First-principles data

Task: estimate the r2SCAN shifted to the HSE06 gap result for triclinic Cs₂O₂F₆ (P1, no. 1).
Answer: 589 nm refractive index along an indicatrix axis inclined at 3° to a 1.47, refractive index (589 nm, 17° from c) 2.05 and refractive index at 589 nm for light polarized at 43° to b 2.34

Task: estimate the r2SCAN+rVV10 shifted to the HSE06 gap result for rhombohedral ZrUBa₃S₆ (R-3c, no. 167).
Answer: refractive index perpendicular to the c axis at 589 nm 2.31 and c-axis refractive index at 589 nm 1.58

Task: estimate the r2SCAN+rVV10 shifted to the HSE06 gap result for monoclinic ThSrK₂S₄ (P2/m, no. 10).
Answer: refractive index (589 nm, 37° from c) 2.10, b-axis refractive index at 589 nm 2.21 and 589 nm refractive index along an indicatrix axis inclined at 19° to a 2.23

Q: What does r2SCAN shifted to the HSE06 gap give for tetragonal TiCu₂Li₂S₄ (I-42m, no. 121)?
A: The refractive index perpendicular to the c axis at 589 nm is 2.62 and the c-axis refractive index at 589 nm is 2.35.

Task: estimate the r2SCAN+rVV10 shifted to the HSE06 gap result for C15H11F3N2O2Pd (Cc).
Answer: b-axis refractive index at 589 nm 1.84, refractive index (589 nm, 3° from c) 1.84 and index of refraction at 589 nm approximately perpendicular to the bc-plane 1.95

Q: What does r2SCAN+rVV10 shifted to the HSE06 gap give for orthorhombic C₁₆H₁₄O₂ (P2₁2₁2, no. 18)?
A: The n (E ∥ a, λ = 589 nm) is 1.67, the b-axis refractive index at 589 nm is 2.02 and the c-axis refractive index at 589 nm is 1.79.

Task: estimate the r2SCAN+rVV10 shifted to the HSE06 gap result for orthorhombic C₆H₄Cl₂CoN₂ (Pnma, no. 62).
Answer: n (E ∥ a, λ = 589 nm) 1.75, b-axis refractive index at 589 nm 1.60 and c-axis refractive index at 589 nm 1.90

Task: estimate the r2SCAN shifted to the HSE06 gap result for monoclinic Ag₃OF₂ (C2/m, no. 12).
Answer: refractive index (589 nm, 49° from c) 3.07, b-axis refractive index at 589 nm 2.63 and 589 nm refractive index along an indicatrix axis inclined at 27° to a 2.21

Task: estimate the r2SCAN+U+rVV10 shifted to the HSE06 gap result for triclinic VInNa₂Cl₆ (P1, no. 1).
Answer: refractive index (589 nm, 38° from c) 1.66, refractive index (589 nm, 53° from c) 1.72 and refractive index at 589 nm for light polarized at 35° to b 1.87

Task: estimate the r2SCAN shifted to the HSE06 gap result for tetragonal AlAgRb₂H₆ (I4/mmm, no. 139).
Answer: refractive index perpendicular to the c axis at 589 nm 2.12 and c-axis refractive index at 589 nm 2.11

Q: What does r2SCAN+rVV10 shifted to the HSE06 gap give for rhombohedral ordered Mg₀.₅Cd₀.₅Br₂ (R-3m, no. 166)?
A: The refractive index perpendicular to the c axis at 589 nm is 1.97 and the c-axis refractive index at 589 nm is 1.94.

Q: What does r2SCAN shifted to the HSE06 gap give for trigonal Os₂NaCsO₈ (P-3m1, no. 164)?
A: The refractive index perpendicular to the c axis at 589 nm is 1.69 and the c-axis refractive index at 589 nm is 1.70.